Calculated properties

Calculations on a (110)-oriented cubic CoIrHfSc surface (F-43m, #216) (9.0 Å film) with r2SCAN yield a computed band gap of 0.00 eV.

Calculations on a (110)-oriented tetragonal MoV surface (P4/nmm, #129) (10.8 Å film) with LDA (remark: doubtful: it includes the strain energy of another functional's geometry) yield a surface energy of 3.22 J/m².

With HSE06, we obtain for Na substituting for Ca in Ca2PdZn4Si3 (P-4m2) (1 in 8) a density of states within about 0.4 eV of the Fermi level of 0.267 states/eV per atom.

With rev-vdW-DF2, we obtain for monoclinic PtSn2S6 (C2/m, #12) a hole mass (harmonic mean over directions) of 0.768 m_e, a shear modulus (Hill average) of 26.81 GPa, a Young's modulus (Hill average) of 66.01 GPa and a Poisson's ratio (Hill average) of 0.231.